MnTi₃Sn₂(PO₄)₆ (R3, #146); r2SCAN+U shifted to the HSE06 gap; index of refraction at 589 nm for light polarized perpendicular to the c-axis: 1.91; index of refraction for c-polarized light (589 nm): 1.94
KRuH₂Cl₈ (P1̄, #2); r2SCAN+rVV10 shifted to the HSE06 gap; refractive index at 589 nm at 43° to the c axis: 2.69; RI at 589 nm (vibration direction 39° from b): 2.95; RI at 589 nm (vibration direction 29° from a): 3.44
Ca4CuP3 (P63/mmc); r2SCAN shifted to the HSE06 gap; index of refraction at 589 nm for light polarized perpendicular to the c-axis: 3.32; index of refraction for c-polarized light (589 nm): 3.28
potassium thallium neptunium fluoride (KTl₂NpF₈) (I4̄m2, #119); r2SCAN shifted to the HSE06 gap; index of refraction at 589 nm for light polarized perpendicular to the c-axis: 2.03; index of refraction for c-polarized light (589 nm): 2.14